DFT results

orthorhombic MoAlBiO₆ (space group Pna2₁) by r2SCAN+U -> formation energy -2.20 eV atom⁻¹
rhombohedral GeAs₄ (space group R3̄m) by vdW-DF3-opt2 -> formation energy 0.11 eV atom⁻¹
LiBiS2 (space group P3m1) by DFT (r2SCAN) -> formation energy -0.84 eV atom⁻¹
rhombohedral ZrSrN₂ (space group R3̄m) by DFT (r2SCAN) -> formation energy -1.56 eV atom⁻¹